| Formula | Space group | Functional | Remark | Result |
|---|---|---|---|---|
| HoFeC | P42/mmc | r²SCAN | 4f moments left out | largest atomic magnetic moment 2.11 Bohr magnetons; volume magnetization μ_0M 0.00 T; spin polarization ratio at the Fermi energy (absolute value) 0.00 %; energetic preference for ferromagnetism over the lowest-lying alternative ordering -204 meV per magnetic atom |
| Gd2MoO5 | P21/c | r²SCAN | - | largest atomic magnetic moment 6.87 Bohr magnetons; volume magnetization μ_0M 0.00 T; energetic preference for ferromagnetism over the lowest-lying alternative ordering -25 meV per magnetic atom |
| FeSc₃O₆ | Pcca | r2SCAN+U | - | largest atomic magnetic moment 4.01 Bohr magnetons; volume magnetization μ_0M 0.00 T; energetic preference for ferromagnetism over the lowest-lying alternative ordering -60 meV per magnetic atom |
| Ca₅VP₄ | P1̄ | r²SCAN | - | largest atomic magnetic moment 1.77 Bohr magnetons; volume magnetization μ_0M 0.00 T; spin polarization ratio at the Fermi energy (absolute value) 0.00 %; energetic preference for ferromagnetism over the lowest-lying alternative ordering -74 meV per magnetic atom |
| MgVMo₃N₆ | P3̄1m | r²SCAN | the magnetic order is undecided | largest atomic magnetic moment 0.96 Bohr magnetons; volume magnetization μ_0M 0.00 T; spin polarization ratio at the Fermi energy (absolute value) 0.00 %; energetic preference for ferromagnetism over the lowest-lying alternative ordering -1 meV per magnetic atom |
| Mn2SiO5 | Pnnm | r2SCAN+U | - | largest atomic magnetic moment 3.31 Bohr magnetons; volume magnetization μ_0M 0.00 T; energetic preference for ferromagnetism over the lowest-lying alternative ordering -29.9 meV per magnetic atom |
| Cu₂HfO₅ | P2₁ | r²SCAN | the magnetic order is undecided | largest atomic magnetic moment 0.55 Bohr magnetons; volume magnetization μ_0M 0.00 T; spin polarization ratio at the Fermi energy (absolute value) 0.00 % |
| GeNbO₄ | I4₁md | r²SCAN | - | largest atomic magnetic moment 0.41 Bohr magnetons; volume magnetization μ_0M 0.00 T; energetic preference for ferromagnetism over the lowest-lying alternative ordering -21 meV per magnetic atom |
| FeBi | P1̄ | r2SCAN+rVV10 | - | largest atomic magnetic moment 2.90 Bohr magnetons; spin polarization ratio at the Fermi energy (absolute value) 49 % |
| BiMo₂O₇(O₃) | P2₁/m | r2SCAN+rVV10 | the magnetic order is undecided | largest atomic magnetic moment 0.30 Bohr magnetons; volume magnetization μ_0M 0.06 T; energetic preference for ferromagnetism over the lowest-lying alternative ordering 0.0 meV per magnetic atom |
| GeV₂S₅ | P1̄ | r2SCAN+rVV10 | - | largest atomic magnetic moment 1.66 Bohr magnetons; volume magnetization μ_0M 0.00 T; energetic preference for ferromagnetism over the lowest-lying alternative ordering -18 meV per magnetic atom |
| GdTi₄Fe₅ | P4/mmm | r²SCAN | - | largest atomic magnetic moment 7.44 Bohr magnetons; volume magnetization μ_0M 0.19 T; spin polarization ratio at the Fermi energy (absolute value) 41 % |